At the PBE level, InAl3As4 (P-43m) shows a maximum zone-centre vibrational frequency of the computational cell of 351.4 cm⁻¹.

At the GFN1-xTB (tight binding) level, In2GaAlN4 (Pm) shows a maximum zone-centre vibrational frequency of the computational cell of 495.8 cm⁻¹ and a ΔH_mix relative to Ga3AlN4 (Pm) and In3AlN4 (Pm) of -60.08 meV per atom.

According to PBEsol, Al3GaP4 (P-43m) has a maximum zone-centre vibrational frequency of the computational cell of 434.3 cm⁻¹ and a ΔH_mix relative to AlP (F-43m) and GaP (F-43m) of 1.887 meV per atom.

According to r²SCAN, CuAu-I AlGaAs2 has a maximum zone-centre vibrational frequency of the computational cell of 374.5 cm⁻¹ and a ΔH_mix relative to GaAs (F-43m) and AlAs (F-43m) of 4.118 meV per atom.

At the MACE-MPA-0 (machine-learned potential) level, PtAlGa (F-43m) shows a maximum zone-centre vibrational frequency of the computational cell of 246.6 cm⁻¹ and a ΔH_mix relative to PtGa2 (Fm-3m) and PtAl2 (Fm-3m) of 4.153 meV per atom.

At the PBE level, KNaTaNbO6 (Pmmm) shows a maximum zone-centre vibrational frequency of the computational cell of 867.8 cm⁻¹.

At the PBE level, KCl (Pm-3m) shows a maximum zone-centre vibrational frequency of the computational cell of 135.6 cm⁻¹.

At the PBEsol level, InGa3AsPSb2 (Cm) shows a maximum zone-centre vibrational frequency of the computational cell of 320.8 cm⁻¹ and a ΔH_mix relative to InGa3As2Sb2 (Cm) and InGa3P2Sb2 (Cm) of 8.772 meV per atom.